crystal & symmetry & system & functional & remark & magnetization M [μB/atom] \\
\hline
NpFe$_{2}$Si$_{2}$ & No. 139 & (100) slab, 7.8 Å thick film & r2SCAN meta-GGA & doubtful: the cell isn't fully relaxed & 1.50 \\